DFT results

[rMS-RPBEl] hexagonal Rb₂KAs (space group No. 194): calculated electronic band gap = 0.38 eV
[DFT (LDA)] tetragonal SrO₂ (space group No. 139): calculated electronic band gap = 2.59 eV
[DFT-PBEsol] orthorhombic GaAlAsSb (space group No. 25): calculated electronic band gap = 0.44 eV
[DFT-HSE06] tetragonal Ta₄Ir₅ (space group No. 139): calculated electronic band gap = 0.00 eV